{"compound": "BMe3 adsorbed on bare Co(0001)", "system": "coverage 1.19 per nm², intact", "method": "rev-vdW-DF2", "length of the shortest adsorbate-to-surface H-Co bond [Å]": 1.84}